Computed values

- am-Al2O3 with a surface F concentration of 7.2 at./nm², O atom (bonded to C, and to Al of the surface) of intact adsorbed hexafluoroacetylacetone (enol), 0.90 nm⁻² coverage: r²SCAN ΔSCF on r²SCAN+rVV10 geometries (remark: its lab check passed, but had no case like this; one small patch, and a learned potential made the glass; the surface is metastable, as it has a lower form) O 1s core-level binding energy (CLBE, from the surface's pre-adsorption vacuum level, aligned to one measured peak) 539.35 eV, O 1s binding energy shift relative to the substrate peak 1.63 eV, initial-state component of the O 1s binding energy shift with respect to the substrate line 1.44 eV, core-hole screening contribution to the O 1s BE shift relative to the substrate signal 0.19 eV
- pristine hexagonal La2O3(0001), O atom (bonded to C, and to La of the surface; one of 3 alike) of intact adsorbed Mo(CO)6, 0.83 nm⁻² coverage: HSE06 ΔSCF on r²SCAN+rVV10 geometries (remark: its lab check passed, but had no case like this; a bond of the surface opens; a little less sure, as it converged slowly) O 1s core-level binding energy (CLBE, from the surface's pre-adsorption vacuum level, aligned to one measured peak) 537.66 eV
- buckled-dimer Si0.5Ge0.5(100)p(2×2) surface without adsorbates, O atom (bonded to C) of intact adsorbed CO, 0.82 nm⁻² coverage: PBEsol ΔSCF on r²SCAN+rVV10 geometries (remark: one random arrangement of the alloy; less sure, as electrons probably drifted into a level that the hole pulls down) O 1s core-level binding energy (CLBE, from the surface's pre-adsorption vacuum level, aligned to one measured peak) 538.08 eV
- pristine aluminum (111) substrate, O atom (in C4H10AlO; bonded to C and Al, and to Al of the surface) of the adsorbed product of the step AlMe2(OiPr) → AlMe(OiPr)* + Me*, 0.91 nm⁻² coverage: PBEsol ΔSCF on r²SCAN+rVV10 geometries (remark: its lab check passed, but had no case like this; the product may have lower forms) O 1s binding energy (referenced to the Fermi level, calibrated to one measured line) 532.35 eV